Crystal; Case; Method; Remark; min. E_seg, E(most stable segregation site) − E(most stable site in bulk Al) [eV]
Ni solute at the fcc Al Σ3 (111)[1-10] STGB (coherent twin); 1.21 solute atoms per nm²; DFT-r2SCAN; "this method missed its lab check; the solute's site lies off the boundary plane"; 0.00